Calculated properties

We ran vdW-DF-cx on La3RuZn2 [P4/mmm, No. 123] and found that its volume per atom is 24.2 Å³ per atom.
When In4P3Sb [R3m] is calculated with HSEsol (remark: without LO-TO splitting), the highest-frequency Γ mode without LO–TO splitting is 337 cm^-1.
We ran HSEsol on Al2BAs3 [P3m1, No. 156] and found that its calculated direct gap E_g,dir is 1.175 eV.
When Rb2KIrBr6 [Fm-3m, No. 225] is calculated with HSE06, the formation energy is -1.34 eV/atom.
We ran HSE06 on Li2AlInSe4 [I-4, No. 82] and found that its wavenumber of the lowest-lying optical phonon at the Brillouin zone centre (negative if imaginary) is 72.96 cm^-1.
We ran r2SCAN on CsNa2BiBr6 [R3, No. 146] (under biaxial strain of +2.4% in the (0001) plane, other dimensions fixed) and found that its energy difference ΔE with respect to the unstrained lattice is 4.008 meV/atom and its mean in-plane stress (negative in compression) is 0.709 GPa.
When ordered Cd0.625Hg0.375S [P3m1, No. 156] is calculated with r2SCAN, the formation energy is -0.60 eV/atom.
When CuAuSn [I4/mmm, No. 139] ((001)-plane biaxial strain: +1.5%) is calculated with PET-OMAD-S (machine-learned potential), the energy difference ΔE with respect to the unstrained lattice is 2.996 meV/atom and the mean in-plane stress (negative in compression) is 1.710 GPa.
When ZrMoRu [I4mm, No. 107] is calculated with PET-OMat-S (machine-learned potential), the wavenumber of the lowest-lying optical phonon at the Brillouin zone centre (negative if imaginary) is 119.5 cm^-1.
When Ti2CuAl5 [P4/mmm, No. 123] is calculated with HSE06 (remark: doubtful: it includes the strain energy of another functional's geometry), the formation energy is -0.26 eV/atom.
When Cu2CdSiSe4 [I-42m, No. 121] is calculated with PET-OMat-S+D3(BJ) (machine-learned potential), the B_0 is 68 GPa.
When Ag2SiS3 [Cc, No. 9] (-2% uniaxial deformation along [010]) is calculated with MS0, the calculated E_g is 1.84 eV.
We ran r2SCAN on CaLaCeZn [I4/mmm, No. 139] and found that its DOS within ~0.2 eV of E_F is 1.239 states/eV per atom, its electron spin polarization in an energy window around E_F is 45.28 % and its largest single-site spin moment (m_max) is 1.138 μ_B.
When CdHgZn2Se4 [R3m] is calculated with SevenNet-0 (machine-learned potential), the formation energy is -0.55 eV/atom.
We ran r2SCAN on ZrPtNiZn [Imm2, No. 44] and found that its DOS within ~0.4 eV of E_F is 0.621 states/eV per atom and its highest zone-center phonon frequency of the computed cell is 214.4 cm^-1.
When BeCu2SnSe4 [I-4, No. 82] is calculated with r2SCAN+SOC, the volume per atom is 21.5 Å³ per atom.